Computed values

We ran optB88-vdW//r2SCAN+rVV10 on the reaction C4H4N* + H2 → pyrrole + H* at a full inhibitor layer of pyrrole (bound by pyrrole → C4H4N* + ½ H2; 3.9 per nm²) on clean (100) surface of TiN (slab cell with a surface area of 1.78 nm²) (remark: r2SCAN+rVV10 missed its lab check on layers' densities and losses; a lower path may exist; includes a rearrangement of the surface) and found that its activation barrier from the adsorbed state is 0.91 eV.